titanium orthosilicate (space group I4_1/a); r2SCAN; ρ 4.37 g/cm3; formation energy with respect to competing phases 176 meV atom⁻¹; E_coh 6.45 eV/atom
AsGa5Sc (space group Pmm2); r2SCAN; ρ 5.42 g/cm3; formation energy with respect to competing phases 67 meV atom⁻¹; E_coh 3.40 eV/atom; DOS at the Fermi level 0.25 per eV per atom
ZrPdB (space group Cmmm); r2SCAN; ρ 7.62 g/cm3; formation energy with respect to competing phases 247 meV atom⁻¹; E_coh 6.01 eV/atom; DOS at the Fermi level 0.26 per eV per atom
TiWSi (space group Fddd); r2SCAN; ρ 9.75 g/cm3; E_coh 6.28 eV/atom; DOS at the Fermi level 0.767 per eV per atom
BFeGa (space group Pnma); r2SCAN; ρ 7.43 g/cm3; formation energy with respect to competing phases 352 meV atom⁻¹; E_coh 4.39 eV/atom; DOS at the Fermi level 0.50 per eV per atom
Mg3AgSb3 (space group P3m1); r2SCAN+rVV10; ρ 5.09 g/cm3; formation energy with respect to competing phases 33 meV atom⁻¹; E_coh 2.75 eV/atom; DOS at the Fermi level 0.09 per eV per atom
Hg3Bi2P4 (space group Cm); r2SCAN+rVV10; ρ 8.47 g/cm3; formation energy with respect to competing phases 28 meV atom⁻¹; E_coh 2.36 eV/atom; DOS at the Fermi level 0.16 per eV per atom
Nb2Se5 (space group R-3m); r2SCAN+rVV10; ρ 6.24 g/cm3; formation energy with respect to competing phases 236 meV atom⁻¹; E_coh 4.52 eV/atom; DOS at the Fermi level 0.57 per eV per atom